Simulation summary

DFT-r2SCAN predicts that CrS3Th in Pnma has a spin polarisation of a current along its best direction of 0.0 %, a largest altermagnetic splitting of 0.00 eV, a mean altermagnetic splitting of 0.000 eV and a lead of the best altermagnetic order over the best other of -3.0 meV per magnetic atom.
r2SCAN+U predicts that γ-HMnO2 has a spin polarisation of a current along its best direction of 0.0 %, a largest altermagnetic splitting of 0.00 eV, a mean altermagnetic splitting of 0.000 eV and a lead of the best altermagnetic order over the best other of -43.3 meV per magnetic atom.
DFT-r2SCAN gives Co4S5 in I-4 a spin polarisation of a current along its best direction of 52 %, a largest altermagnetic splitting of 0.29 eV, a mean altermagnetic splitting of 0.082 eV and a lead of the best altermagnetic order over the best other of 18.2 meV per magnetic atom.
r2SCAN+U gives Cr2Te4O11 in P21/c a spin polarisation of a current along its best direction of 0.0 %, a largest altermagnetic splitting of 0.00 eV, a mean altermagnetic splitting of 0.000 eV and a lead of the best altermagnetic order over the best other of -1.5 meV per magnetic atom.
r2SCAN+U gives NaMnF4 in P21/c a spin polarisation of a current along its best direction of 0.0 %, a largest altermagnetic splitting of 0.00 eV, a mean altermagnetic splitting of 0.000 eV and a lead of the best altermagnetic order over the best other of -10.0 meV per magnetic atom.
r2SCAN+U predicts that B2Fe2O5 in P-1 has a spin polarisation of a current along its best direction of 0.0 %, a largest altermagnetic splitting of 0.00 eV and a mean altermagnetic splitting of 0.000 eV.
DFT-r2SCAN gives Ni2Se3Tl in P-6m2 a spin polarisation of a current along its best direction of 0.0 %, a largest altermagnetic splitting of 0.49 eV, a mean altermagnetic splitting of 0.049 eV and a lead of the best altermagnetic order over the best other of 9.4 meV per magnetic atom.
r2SCAN+U predicts that Co2O(PO4) in P1 has a spin polarisation of a current along its best direction of 0.0 %, a largest altermagnetic splitting of 0.00 eV and a mean altermagnetic splitting of 0.000 eV.